First-principles data

compound & case & functional & mean NN distance [Å] & thickness d from the bottommost to the topmost atom [Å] & substituent–host NN distance in the slab [Å] \\
\hline
RhNb & (101) film, about 11 Å thick, with Zr for the outermost Nb & DFT (PBEsol) & 2.686 & 9.377 & 2.721 \\